According to r2SCAN+U, RaPuO4(OH)·H2O (space group No. 2) has a sizes of spin moments (with spin-orbit coupling, Pu) of 0.93 μB.

At the r2SCAN level, Nb3Fe8Ga (space group No. 156) shows an electrons per atom (filled shells, Nb 4d) of 4.3, a band centre from the Fermi level (filled shells, Nb 4d) of -2.52 eV, an electrons per atom (filled shells, Fe 3d) of 6.7, a band centre from the Fermi level (filled shells, Fe 3d) of -2.59 eV, an electrons per atom (filled shells, Ga 4s) of 1.2 and a band centre from the Fermi level (filled shells, Ga 4s) of -7.25 eV.

According to r2SCAN+rVV10, SrTeSe2 (space group No. 6) has an elastic constant (C46) of 0.1 GPa.

At the r2SCAN+rVV10 level, NaAgC5O5·2H2O (space group Pbcm) shows an electrons per atom (filled shells, Ag 4d) of 9.9, a band centre from the valence band top (filled shells, Ag 4d) of -1.81 eV, an electrons per atom (filled shells, H 1s) of 0.4, a band centre from the valence band top (filled shells, H 1s) of -7.53 eV, an electrons per atom (filled shells, C 2p) of 2.2 and a band centre from the valence band top (filled shells, C 2p) of -6.51 eV.

According to r2SCAN, LiGdSi2 (space group No. 62) has a states at the Fermi level of 0.29 per eV per atom.

At the r2SCAN+rVV10 level, Tl2NpI4Br2 (space group No. 12) shows a calculated least direct gap of 1.48 eV and a calculated band gap with spin-orbit coupling of 1.36 eV.

At the r2SCAN level, rhombohedral beta-copper(I) thiocyanate shows a mean Bader basin volume (Cu) of 14.0 Å³, a mean Bader basin volume (C) of 11.7 Å³, a mean Bader basin volume (N) of 21.3 Å³ and a mean Bader basin volume (S) of 20.9 Å³.

At the r2SCAN+rVV10 level, KSeH (space group No. 160) shows a hole mass (in the ab plane) of 1.5 m_e and a hole mass (along c) of 1.6 m_e.

At the r2SCAN+rVV10 level, Rb3KNp2Te6 (space group C2/m) shows a hole mass (along b) of 0.55 m_e and a hole mass (along c) of 3.9 m_e.

According to r2SCAN+rVV10 shifted to the HSE06 gap, Ho(C2O4)F·4H2O (space group C2/c) has a refractive index at long wavelengths of 1.50, an electronic permittivity of 2.25, a refractive index at 589 nm of 1.51, a birefringence at long wavelengths of 0.079, a birefringence at 589 nm of 0.083 and a Abbe number of 61.

According to r2SCAN, La2Co4AlGe3 (space group No. 115) has a quadrupole coupling size (Al) of 7.46 MHz and a highest NQR line (Al) of 2.24 MHz.

At the r2SCAN level, Y2MgZrO6 (space group No. 14) shows an electrons per atom (filled shells, Y 4d) of 1.2, a band centre from the valence band top (filled shells, Y 4d) of -2.18 eV, an electrons per atom (filled shells, Zr 4d) of 1.8, a band centre from the valence band top (filled shells, Zr 4d) of -2.67 eV, an electrons per atom (filled shells, O 2p) of 5.0 and a band centre from the valence band top (filled shells, O 2p) of -1.58 eV.